SevenNet-0 (machine-learned potential) run on LaAlO3 (I4/mcm), Hg substituting for Al, 1 in 8 finished: energy of substitution = 9.83 eV
PET-OMAD-S+D3(BJ) (machine-learned potential) run on trigonal ordered MoS1.5Se0.5 (P3m1), As_S center (site 1 of 3), 1 out of 12 finished: energy of substitution = 1.62 eV
DFT (LDA) run on In6Ga2PAs7 (Pm), Te substituting for As (site 2 of 7), 1 in 14 (remark: doubtful: it includes the strain energy of another functional's geometry) finished: energy of substitution = 0.40 eV
r2SCAN+D3(BJ) run on rhombohedral ordered SnS1.5Se0.5 (R-3m), Bi_Se center, 1 out of 4 (remark: doubtful) finished: energy of substitution = 1.91 eV
DFT-PBE run on cubic Laves phase ScIr2, Lu_Sc center, 1 out of 8 finished: energy of substitution = -0.26 eV
PET-OMat-S (machine-learned potential) run on NbCo2 (Fd-3m), Au substituting for Co, 1 in 16 finished: energy of substitution = 0.77 eV
DFT-PBE run on tetragonal ordered MgS0.5Se0.5 (I-4m2), Cl_S center, 1 out of 8 finished: energy of substitution = 1.51 eV
DFT-r2SCAN run on rhombohedral TaWMoN3 (R3), Bi_W center, biaxial ε∥ = +0.75% on (0001), doping level 1/4 (remark: doubtful: it includes the strain energy of another functional's geometry) finished: energy of substitution = 3.88 eV